Computed values

When the neutral Ge vacancy (VGe) in tetragonal GeO2 (O-rich limit, 24-atom supercell) is calculated with DFT-PBEsol (remark: doubtful: it includes the strain energy of another functional's geometry), the formation energy is 5.89 eV. When the neutral O vacancy (VO) in YAuO2 (P63/mmc) (-1.5% biaxial (0001) strain, 32-atom supercell, elemental reference states) is calculated with DFT (r2SCAN) (remark: doubtful: it includes the strain energy of another functional's geometry), the formation energy is 4.00 eV. When the neutral Ba vacancy (VBa) in BaScO2I (Cmcm) (relative to the pure elements, supercell of 30 atoms) is calculated with DFT-PBEsol, the formation energy is 8.44 eV. When a neutral Ga antisite on the P site (GaP) in GaAlNP (R3m) (relative to the pure elements, supercell of 28 atoms) is calculated with PET-OMat-S (machine-learned potential), the formation energy is 2.27 eV. We ran DFT-PBEsol on a neutral Al vacancy (site 5 of 6) in Al2PAs (P3m1) (48-atom cell, from the pure elements) and found that its formation energy is 4.65 eV. When a neutral B antisite on the As site (BAs) (site 1 of 4) in Ga5BAs6 (Pmm2) (relative to the pure elements, supercell of 24 atoms) is calculated with PET-MAD-S 1.6 (machine-learned potential), the formation energy is 2.54 eV. When the neutral Cu vacancy (VCu) in SrCaCu2O4 (P4/mmm) (relative to the pure elements, supercell of 32 atoms) is calculated with DFT-PBE, the formation energy is 1.20 eV. When the neutral Cd vacancy (VCd) (site 3 of 4) in Cd4Zn4STe7 (P1) (relative to the pure elements, supercell of 32 atoms) is calculated with DFT (r2SCAN) (remark: doubtful: it includes the strain energy of another functional's geometry), the formation energy is 2.73 eV. We ran DFT (r2SCAN) on the neutral Ca vacancy (VCa) in CaGa2Sb2 (R-3m) (relative to the pure elements, supercell of 35 atoms) and found that its formation energy is 2.61 eV. We ran DFT-PBEsol on the neutral Cd self-interstitial (Cd_i) in ScCdInO4 (R3m) (relative to the pure elements, supercell of 28 atoms) (remark: doubtful) and found that its formation energy is 3.25 eV. When the neutral Ti vacancy (VTi) (next to 3 C and 3 N) in Ti3CN2 (P-3m1) (relative to the pure elements, supercell of 24 atoms) is calculated with DFT-PBE, the formation energy is 5.29 eV. We ran DFT-PBEsol on the neutral Ru vacancy (VRu) (site 2 of 3) in Ru5Pt (P-6m2) ((0001) biaxial strain ε = +1.5%, 24-atom cell, Ru-rich limit) (remark: doubtful: it includes the strain energy of another functional's geometry) and found that its formation energy is 3.70 eV. We ran MACE-MPA-0 (machine-learned potential) on the neutral Ti self-interstitial (Ti_i) in Hf2ZrTiO8 (I-4) (relative to the pure elements, supercell of 24 atoms) and found that its formation energy is 1.78 eV. When the neutral Te self-interstitial (Te_i) in PdTe2 (Pa-3) (Te-rich limit, 24-atom supercell) is calculated with PET-OMat-S (machine-learned potential), the formation energy is 2.91 eV. We ran PET-OMat-S (machine-learned potential) on neutral interstitial H (H_i) in ZrOSe (P4/nmm) (relative to the pure elements, supercell of 24 atoms) and found that its formation energy is 1.92 eV. When a neutral C interstitial in nevskite (BiSe) (P-3m1) (36-atom cell, Bi-rich) is calculated with DFT (LDA) (remark: doubtful: it includes the strain energy of another functional's geometry), the formation energy is 4.88 eV.